{"compound": "tetragonal AgIrMg2", "space_group": "P4/mmm, No. 123", "method": "DFT-r2SCAN", "volume [Å³/atom]": 16}
{"compound": "triclinic Am3SbO7", "space_group": "P-1, No. 2", "method": "DFT-r2SCAN", "net magnetic moment [μB/atom]": 1.6}
{"compound": "triclinic C4H10TeS2Br4", "space_group": "P1, No. 1", "method": "DFT-HSE06", "calculated band gap [eV]": 2.9}
{"compound": "orthorhombic RhVNb", "space_group": "Imma, No. 74", "method": "DFT-r2SCAN", "interband ε2 (3 eV)": 21, "interband ε2 (5 eV)": 12}
{"compound": "monoclinic W2SrO6", "space_group": "C2/m, No. 12", "method": "r2SCAN+U", "sizes of spin moments (with spin-orbit coupling, W) [μB]": 0.44, "net spin moment (with spin-orbit coupling) [μB per formula unit]": 1.96}
{"compound": "tetragonal AlLaCa2", "space_group": "P4mm, No. 99", "method": "DFT-r2SCAN", "formation energy [eV/atom]": -0.1}
{"compound": "Au3GeBi2", "space_group": "Imm2", "method": "DFT-r2SCAN", "mean Bader basin volume (Au) [Å³]": 23.0, "mean Bader basin volume (Ge) [Å³]": 16.7, "mean Bader basin volume (Bi) [Å³]": 25.1}
{"compound": "rhombohedral NiFeTi2Sb2", "space_group": "R3m, No. 160", "method": "DFT-r2SCAN", "mean Bader charge (Ti) [e]": 1.35, "mean Bader charge (Fe) [e]": -0.85, "mean Bader charge (Ni) [e]": -0.90, "mean Bader charge (Sb) [e]": -0.48}
{"compound": "Cd2(AsO4)F", "space_group": "C2/c", "method": "DFT-r2SCAN", "nearest neighbours (As–O) [Å]": 1.69, "nearest neighbours (Cd–O) [Å]": 2.21, "nearest neighbours (Cd–F) [Å]": 2.27}
{"compound": "Ca3Rh9Sn3Si2", "space_group": "P-62m", "method": "DFT-r2SCAN", "mean interband ε2 from 800 to 2500 nm": 32}
{"compound": "SrIn4Sn", "space_group": "P6/mmm", "method": "DFT-r2SCAN", "plasma frequency [eV]": 5.67, "rms Fermi velocity [×10⁵ m/s]": 9.45, "resistivity times mean free path [×10⁻¹⁶ Ω m²]": 15.2, "lowest plasma frequency [eV]": 3.91, "highest plasma frequency [eV]": 6.37, "resistivity times mean free path along best axis [×10⁻¹⁶ Ω m²]": 12.7}
{"compound": "hexagonal SnZn2Sr2Si", "space_group": "P-6m2, No. 187", "method": "DFT-r2SCAN", "electrons per atom (filled shells, Si 3p)": 4.2, "band centre from the Fermi level (filled shells, Si 3p) [eV]": -2.20}